Ta2W2Se6TeS in Cm; HSE06+D3(BJ) (remark: doubtful: the cell and its end members may not have kept one structure); mixing enthalpy with respect to Pm TaWSe3Te and Pm TaWSe3S 0.801 meV per atom